We ran r2SCAN meta-GGA on ZnIn2SnO6 in P-6m2 and found that its volume is 13 Å3/atom.
We ran DFT (PBEsol) on Mg3CdO4 in P-4m2, No. 115 and found that its volume is 13 Å3/atom.
We ran WC on nickel monoboride in Cmcm, No. 63 (-0.75% uniaxial strain along [001]) and found that its mean density of states in a window of roughly ±0.2 eV centred on E_F is 0.281 states/eV per atom and its average band velocity magnitude at E_F is 4.748 10⁵ m/s.
When Au in Fm-3m (-0.8% biaxial strain in the (001) plane) is calculated with revPBE, the mean density of states in a window of roughly ±0.2 eV centred on E_F is 0.285 states/eV per atom, the average band velocity magnitude at E_F is 13.63 10⁵ m/s, the strain energy E_s is 0.308 meV per atom and the average of the two in-plane principal stresses (tension taken as positive) is -0.567 GPa.
We ran PET-OMAD-S+D3(BJ) (machine-learned potential) on AsGa2AlN4 in Pm, No. 6 (remark: without LO-TO splitting) and found that its highest-frequency Γ mode without LO–TO splitting is 807 1/cm.
When YSc2N3 in P-3m1, No. 164 is calculated with LDA (VWN), the mean density of states in a window of roughly ±0.2 eV centred on E_F is 0.030 states/eV per atom.
When L10 FePd in P4/mmm is calculated with DFT (PBEsol), the ρ is 10.16 g cm⁻³, the average nearest-neighbor distance is 2.650 Å, the cell parameter a is 2.670 Å, the c lattice constant is 3.719 Å and the mean bond length between the Fe site and its 12 nearest neighbours is 2.657 Å. Experiment gives FePd (P4/mmm) a = 2.73, c = 3.73 Å (L1_0, small primitive tetragonal cell).
We ran PET-OMat-S (machine-learned potential) on Al5P2As3 in Cm, No. 8 and found that its K_0 is 73 GPa.